First-principles data

Within r²SCAN+U, monoclinic calcium chromate(V) (Ca3Cr2O8) (space group C2, No. 5) is found to have an other spins edge below the valence band top of 2.12 eV and an other spins edge above the conduction band bottom of 0.92 eV.